Calculated properties

Q: What does r²SCAN+SOC give for the copper gallium germanide Cu6GaGe in P-6m2, No. 187?
A: The formation energy from the elements is 0.0 eV per atom.

Task: estimate the HSE06+D3(BJ) result for V8Te3Se in I4mm.
Answer: mean atomic volume 16 A^3/atom

Task: estimate the PET-OMAD-S (machine-learned potential) result for SnPbSi2O8 in C2/m, No. 12.
Answer: modulus of rigidity (Hill average) 105.6 GPa, Hill-averaged Young's modulus 272.5 GPa, ν_VRH 0.291, longitudinal sound speed in the polycrystalline material 7.249 km/s, isotropic aggregate VS 3.938 km/s and Debye temperature ΘD from the average sound velocity 599.8 K

Q: What does GGA-PBEsol give for the niobium molybdenum aluminum carbide Nb3MoAl2C2 in P3m1, No. 156?
A: The bulk elastic modulus is 187 GPa.

Q: What does r²SCAN give for the hafnium tantalum nitride Hf3TaN in Pm-3m, No. 221?
A: The frequency of the lowest Γ-point optical mode (negative values denote imaginary frequencies) is 119.5 cm⁻¹.

Task: estimate the GGA-PBEsol result for LaCoPoO6 in P312, No. 149.
Answer: frequency of the lowest Γ-point optical mode (negative values denote imaginary frequencies) 111.5 cm⁻¹

Q: What does PBEsol+D3(BJ)-ATM give for the aluminum selenide Al2Se5 in I4/m, No. 87 ((001) in-plane biaxial strain of +1%, no out-of-plane cell relaxation)?
A: The low-frequency dielectric constant is 20.

Q: What does PET-OMat-S (machine-learned potential) give for the Sc-Co-Pt compound Sc5Co4Pt in P4/mmm, No. 123?
A: The mean atomic volume is 16 A^3/atom.

Task: estimate the GGA-PBEsol result for ZnIn2Se4 (zinc indium selenide) in I-4, No. 82 (remark: without LO-TO splitting).
Answer: highest Γ-point phonon frequency 216 cm⁻¹

Q: What does PET-OMAD-S (machine-learned potential) give for CaAl2La in Fm-3m?
A: The modulus of rigidity (Hill average) is 26.19 GPa, the Hill-averaged Young's modulus is 66.36 GPa, the C11 is 62.24 GPa, the C12 is 40.09 GPa, the C44 is 46.00 GPa and the ν_VRH is 0.267.

Task: estimate the GGA-PBEsol result for the W-Ir-Ti-Al compound WIrTiAl in F-43m, No. 216.
Answer: magnetization M 0.1 μB/atom

Task: estimate the GGA-PBEsol result for Cd7Se3Te4 in R3m (on the lattice of Hg7Se3Te4).
Answer: frequency of the lowest Γ-point optical mode (negative values denote imaginary frequencies) 17.18 cm⁻¹

Task: estimate the GGA-PBEsol result for Sr2La2Ag2Se3S3 in Cm, No. 8.
Answer: longitudinal sound speed in the polycrystalline material 3.865 km/s, isotropic aggregate VS 2.065 km/s and Debye temperature ΘD from the average sound velocity 233.5 K

Task: estimate the PET-OMAD-S (machine-learned potential) result for the rubidium calcium magnesium antimonide Rb2CaMgSb2 in P-4m2, No. 115.
Answer: formation energy from the elements -0.7 eV per atom

Q: What does PET-OMat-S (machine-learned potential) give for B2 cobalt monosilicide?
A: The mean atomic volume is 11 A^3/atom.

Q: What does HSE give for the Rh-Pd-Zn compound Rh2PdZn3 in P4/mmm, No. 123?
A: The mean atomic volume is 14 A^3/atom.

Task: estimate the PET-OMAD-S (machine-learned potential) result for CuAgZnGeS4 in I-4, No. 82 (remark: without LO-TO splitting).
Answer: highest Γ-point phonon frequency 357 cm⁻¹

Q: What does r²SCAN+D3(BJ) give for Ir2RhP3I5Cl in Cm, No. 8?
A: The formation energy from the elements is -0.5 eV per atom.

Task: estimate the GGA-PBEsol result for ordered AlP0.75As0.25 in I-42m, No. 121.
Answer: calculated bandgap energy 1.3 eV

Q: What does HSE give for the Ba-Cu-Zn-In compound BaCuZnIn in R3m, No. 160 (remark: without LO-TO splitting)?
A: The highest Γ-point phonon frequency is 163 cm⁻¹.

Q: What does AM05 give for the Nb-Cu-Ga compound Nb4CuGa in I422, No. 97 (remark: doubtful: it includes the strain energy of another functional's geometry)?
A: The formation energy from the elements is -0.1 eV per atom.

Task: estimate the GGA-PBEsol result for B2 MnPd (+1.2% (001) biaxial strain) (remark: not the ground state).
Answer: calculated bandgap energy 0.0 eV
In experiments on unstrained MnPd (P4/mmm), the band gap is 0 eV (metallic, no gap).

Task: estimate the HSE result for Nb4AlSiN2 in P-6m2, No. 187 (remark: doubtful: it includes the strain energy of another functional's geometry).
Answer: formation energy from the elements -0.8 eV per atom

Task: estimate the HSE result for α-iron disilicide.
Answer: frequency of the lowest Γ-point optical mode (negative values denote imaginary frequencies) 231.5 cm⁻¹

Q: What does MGGAC give for CdHg3H4Br4 in P1, No. 1?
A: The harmonic average of the effective mass of holes over crystal directions is 5.151 m₀.

Task: estimate the GGA-PBEsol result for the tantalum tungsten arsenide Ta3WAs4 in C2, No. 5 (remark: without LO-TO splitting).
Answer: highest Γ-point phonon frequency 284 cm⁻¹

Q: What does r²SCAN give for the zirconium niobium tungsten nitride Zr3Nb2WN6 in P3m1, No. 156?
A: The room-temperature resistivity is 120 μΩ-cm.

Task: estimate the optPBE-vdW result for Ti3AuAl2 in P4/mmm (remark: without LO-TO splitting).
Answer: highest Γ-point phonon frequency 309 cm⁻¹

Q: What does r²SCAN give for TiWPtAl3 in Amm2 (-2% uniaxial strain along [010])?
A: The average DOS within approximately ±0.2 eV of the Fermi level is 0.276 states/eV per atom, the strain-induced change in total energy is 2.674 meV/atom and the uniaxial normal stress (compression negative) is -2.928 GPa.

Task: estimate the r²SCAN result for AgCaScF6 in P3.
Answer: C33 165.9 GPa, C44 49.67 GPa, ν_VRH 0.330, longitudinal sound speed in the polycrystalline material 5.781 km/s, isotropic aggregate VS 2.910 km/s and Debye temperature ΘD from the average sound velocity 428.2 K

Q: What does PET-OMAD-S (machine-learned potential) give for the Ca-Pd compound CaPd5 in P6/mmm, No. 191?
A: The C44 is 58.68 GPa, the ν_VRH is 0.307, the longitudinal sound speed in the polycrystalline material is 4.871 km/s, the isotropic aggregate VS is 2.572 km/s and the Debye temperature ΘD from the average sound velocity is 329.8 K.

Task: estimate the LDA result for the magnesium thallium bismuth chloride MgTlBiCl6 in P312, No. 149 (remark: doubtful: it relaxed to a cell whose proportions differ from the given one's by over 8%).
Answer: bulk elastic modulus 24 GPa